Calculated properties

Task: estimate the DFT-r2SCAN result for Ba2O2SbSe2 [I4/mmm].
Answer: C_abs/V of a small sphere in water (400–700 nm) 5.0 μm²/μm³ and C_abs/V of a small sphere in water (700–1350 nm) 2.4 μm²/μm³